* Na4MnTeO6 in C2: r2SCAN+U Mn-site Vzz 3.51 ×10²¹ V/m², asymmetry parameter of the electric field gradient at Mn 0.19, absolute value of eQV_zz/h at the manganese nucleus 28.0 MHz, highest-frequency Mn NQR line 8.34 MHz, Te-site Vzz -2.31 ×10²¹ V/m², asymmetry parameter of the electric field gradient at Te 0.05
* Ca8RhSn2 in C2/m: DFT (r2SCAN) Rh-site Vzz 2.42 ×10²¹ V/m², asymmetry parameter of the electric field gradient at Rh 0.32, Sn-site Vzz 5.42 ×10²¹ V/m², asymmetry parameter of the electric field gradient at Sn 0.97
* HfVNi2Cu2Al2 in P-4m2: DFT (r2SCAN) Cu-site Vzz -0.10 ×10²¹ V/m², asymmetry parameter of the electric field gradient at Cu 0.15, absolute value of eQV_zz/h at the copper nucleus 0.553 MHz, highest-frequency Cu NQR line 0.278 MHz
* FeNi4Cu in Pmmm: DFT (r2SCAN) Fe-site Vzz -2.19 ×10²¹ V/m², asymmetry parameter of the electric field gradient at Fe 0.69, Cu-site Vzz 0.63 ×10²¹ V/m², asymmetry parameter of the electric field gradient at Cu 0.14, absolute value of eQV_zz/h at the copper nucleus 3.37 MHz, highest-frequency Cu NQR line 1.69 MHz
* RbCrSnS4 in Pm: r2SCAN+rVV10 Rb-site Vzz -7.07 ×10²¹ V/m², asymmetry parameter of the electric field gradient at Rb 0.55, absolute value of eQV_zz/h at the rubidium nucleus 22.8 MHz, highest-frequency Rb NQR line 12.0 MHz, Cr-site Vzz 0.50 ×10²¹ V/m², asymmetry parameter of the electric field gradient at Cr 0.29
* Rb2Pd4U6Se17 in P4/mnc: r2SCAN+rVV10 Rb-site Vzz 1.69 ×10²¹ V/m², asymmetry parameter of the electric field gradient at Rb 0.00, absolute value of eQV_zz/h at the rubidium nucleus 5.46 MHz, highest-frequency Rb NQR line 2.73 MHz
* PtInF7 in P21/c: DFT (r2SCAN) In-site Vzz -5.47 ×10²¹ V/m², asymmetry parameter of the electric field gradient at In 0.62, absolute value of eQV_zz/h at the indium nucleus 102 MHz, highest-frequency In NQR line 16.5 MHz
* SrAl4 in I4/mmm: DFT (r2SCAN) Sr-site Vzz 1.68 ×10²¹ V/m², asymmetry parameter of the electric field gradient at Sr 0.00, absolute value of eQV_zz/h at the strontium nucleus 12.4 MHz, highest-frequency Sr NQR line 2.07 MHz
* Y2MgRh5B2 in P4/mbm: DFT (r2SCAN) Y-site Vzz 10.3 ×10²¹ V/m², asymmetry parameter of the electric field gradient at Y 0.29, Mg-site Vzz 0.34 ×10²¹ V/m², asymmetry parameter of the electric field gradient at Mg 0.00, absolute value of eQV_zz/h at the magnesium nucleus 1.64 MHz, highest-frequency Mg NQR line 0.492 MHz
* BaIr3Ge2 in P6/mmm: DFT (r2SCAN) Ba-site Vzz 12.7 ×10²¹ V/m², asymmetry parameter of the electric field gradient at Ba 0.00, absolute value of eQV_zz/h at the barium nucleus 72.5 MHz, highest-frequency Ba NQR line 36.3 MHz, Ge-site Vzz -6.27 ×10²¹ V/m², asymmetry parameter of the electric field gradient at Ge 0.00
* BaCa2Au9 in R-3m: DFT (r2SCAN) Ba-site Vzz 10.7 ×10²¹ V/m², asymmetry parameter of the electric field gradient at Ba 0.00, absolute value of eQV_zz/h at the barium nucleus 61.2 MHz, highest-frequency Ba NQR line 30.6 MHz, Ca-site Vzz -0.14 ×10²¹ V/m², asymmetry parameter of the electric field gradient at Ca 0.00
* Mo2Co3Ga in P6_3/mmc: DFT (r2SCAN) Mo-site Vzz -3.43 ×10²¹ V/m², asymmetry parameter of the electric field gradient at Mo 0.00, absolute value of eQV_zz/h at the molybdenum nucleus 1.82 MHz, highest-frequency Mo NQR line 0.547 MHz, Co-site Vzz -2.25 ×10²¹ V/m², asymmetry parameter of the electric field gradient at Co 0.73
* Ba8MgZn2 in C2/m: DFT (r2SCAN) Mg-site Vzz 0.59 ×10²¹ V/m², asymmetry parameter of the electric field gradient at Mg 0.77, absolute value of eQV_zz/h at the magnesium nucleus 2.86 MHz, highest-frequency Mg NQR line 0.786 MHz, Zn-site Vzz -5.02 ×10²¹ V/m², asymmetry parameter of the electric field gradient at Zn 0.33
* SrMg2Al2N4 in Cm: DFT (r2SCAN) Sr-site Vzz -1.32 ×10²¹ V/m², asymmetry parameter of the electric field gradient at Sr 0.36, absolute value of eQV_zz/h at the strontium nucleus 9.74 MHz, highest-frequency Sr NQR line 1.61 MHz
* C12H20N10O6Zn in P-1: r2SCAN+rVV10 Zn-site Vzz -4.10 ×10²¹ V/m², asymmetry parameter of the electric field gradient at Zn 0.19, absolute value of eQV_zz/h at the zinc nucleus 12.1 MHz, highest-frequency Zn NQR line 3.60 MHz
* KIn4S5Cl in P2_1/m: DFT (r2SCAN) K-site Vzz -1.01 ×10²¹ V/m², asymmetry parameter of the electric field gradient at K 0.55, absolute value of eQV_zz/h at the potassium nucleus 1.48 MHz, highest-frequency K NQR line 0.774 MHz, Cl-site Vzz -5.97 ×10²¹ V/m², asymmetry parameter of the electric field gradient at Cl 0.45
* C20H32CdN4O6S2 in P-1: r2SCAN+rVV10 Cd-site Vzz 14.6 ×10²¹ V/m², asymmetry parameter of the electric field gradient at Cd 0.64, S-site Vzz 0.92 ×10²¹ V/m², asymmetry parameter of the electric field gradient at S 0.51, absolute value of eQV_zz/h at the sulfur nucleus 1.55 MHz, highest-frequency S NQR line 0.809 MHz
* K2AuPO4 in P2_1/m: DFT (r2SCAN) P-site Vzz -3.71 ×10²¹ V/m², asymmetry parameter of the electric field gradient at P 0.79
* Ti4MnAl3 in P4/mmm: DFT (r2SCAN) Mn-site Vzz 4.65 ×10²¹ V/m², asymmetry parameter of the electric field gradient at Mn 0.00, absolute value of eQV_zz/h at the manganese nucleus 37.1 MHz, highest-frequency Mn NQR line 11.1 MHz
* K2HfTeSe2 in Cmcm: r2SCAN+rVV10 K-site Vzz 1.25 ×10²¹ V/m², asymmetry parameter of the electric field gradient at K 0.94, absolute value of eQV_zz/h at the potassium nucleus 1.83 MHz, highest-frequency K NQR line 1.04 MHz, Hf-site Vzz 14.1 ×10²¹ V/m², asymmetry parameter of the electric field gradient at Hf 0.54
* LaPtCuGe2 in P4/nmm: DFT (r2SCAN) La-site Vzz 6.94 ×10²¹ V/m², asymmetry parameter of the electric field gradient at La 0.00, absolute value of eQV_zz/h at the lanthanum nucleus 34.6 MHz, highest-frequency La NQR line 7.41 MHz, Cu-site Vzz -1.74 ×10²¹ V/m², asymmetry parameter of the electric field gradient at Cu 0.00
* Ta5Cu in Cmmm: DFT (r2SCAN) Cu-site Vzz 0.72 ×10²¹ V/m², asymmetry parameter of the electric field gradient at Cu 0.52, absolute value of eQV_zz/h at the copper nucleus 3.84 MHz, highest-frequency Cu NQR line 2.01 MHz
* LaCo3 in Pmmn: DFT (r2SCAN) La-site Vzz -13.1 ×10²¹ V/m², asymmetry parameter of the electric field gradient at La 0.32, absolute value of eQV_zz/h at the lanthanum nucleus 65.1 MHz, highest-frequency La NQR line 13.8 MHz
* TlVCl4 in I4_1/amd: r2SCAN+U+rVV10 Tl-site Vzz -3.17 ×10²¹ V/m², asymmetry parameter of the electric field gradient at Tl 0.00, V-site Vzz -1.54 ×10²¹ V/m², asymmetry parameter of the electric field gradient at V 0.00, absolute value of eQV_zz/h at the vanadium nucleus 1.93 MHz, highest-frequency V NQR line 0.414 MHz
* CaNiAsH2 in P6_3/mmc: DFT (r2SCAN) H-site Vzz 0.70 ×10²¹ V/m², asymmetry parameter of the electric field gradient at H 0.00, absolute value of eQV_zz/h at the hydrogen nucleus 0.048 MHz, highest-frequency H NQR line 0.036 MHz
* CsSeCN in Pnma: r2SCAN+rVV10 N-site Vzz -5.51 ×10²¹ V/m², asymmetry parameter of the electric field gradient at N 0.05, absolute value of eQV_zz/h at the nitrogen nucleus 2.72 MHz, highest-frequency N NQR line 2.08 MHz, Se-site Vzz 56.3 ×10²¹ V/m², asymmetry parameter of the electric field gradient at Se 0.05
* C20H20S2 in P-1: r2SCAN+rVV10 S-site Vzz 18.5 ×10²¹ V/m², asymmetry parameter of the electric field gradient at S 0.94, absolute value of eQV_zz/h at the sulfur nucleus 31.0 MHz, highest-frequency S NQR line 17.6 MHz
* Lu2Ni2Al in Immm: DFT (r2SCAN) Lu-site Vzz 9.00 ×10²¹ V/m², asymmetry parameter of the electric field gradient at Lu 0.54, absolute value of eQV_zz/h at the lutetium nucleus 759 MHz, highest-frequency Lu NQR line 158 MHz, Ni-site Vzz 4.55 ×10²¹ V/m², asymmetry parameter of the electric field gradient at Ni 0.03
* LiTl2SnI5 in Cmc2_1: r2SCAN+rVV10 Li-site Vzz 0.075 ×10²¹ V/m², asymmetry parameter of the electric field gradient at Li 0.21, absolute value of eQV_zz/h at the lithium nucleus 0.073 MHz, highest-frequency Li NQR line 0.037 MHz, Sn-site Vzz -2.85 ×10²¹ V/m², asymmetry parameter of the electric field gradient at Sn 0.45
* CrAgAu6 in P4/mmm: DFT (r2SCAN) Cr-site Vzz -0.20 ×10²¹ V/m², asymmetry parameter of the electric field gradient at Cr 0.00, absolute value of eQV_zz/h at the chromium nucleus 0.725 MHz, highest-frequency Cr NQR line 0.362 MHz, Ag-site Vzz 0.29 ×10²¹ V/m², asymmetry parameter of the electric field gradient at Ag 0.00
* α-BaZr(PO4)2: DFT (r2SCAN) Ba-site Vzz -7.56 ×10²¹ V/m², asymmetry parameter of the electric field gradient at Ba 0.24, absolute value of eQV_zz/h at the barium nucleus 43.1 MHz, highest-frequency Ba NQR line 21.8 MHz, Zr-site Vzz -7.13 ×10²¹ V/m², asymmetry parameter of the electric field gradient at Zr 0.37
* Sr2LaInO in P4/mmm: r2SCAN+rVV10 O-site Vzz 0.26 ×10²¹ V/m², asymmetry parameter of the electric field gradient at O 0.00, absolute value of eQV_zz/h at the oxygen nucleus 0.162 MHz, highest-frequency O NQR line 0.049 MHz